First-principles data

Task: estimate the HSE06 + spin-orbit coupling result for hole transport in zinc nickel cyanide (#132) (remark: The holes are so heavy that they may hop rather than move in bands, which the calculation assumes).
Answer: maximum PF/τ at 300 K 1.9 ×10¹⁰ W/(m K² s), maximum PF/τ at 600 K 1.1 ×10¹⁰ W/(m K² s) and maximum PF/τ at 900 K 0.81 ×10¹⁰ W/(m K² s)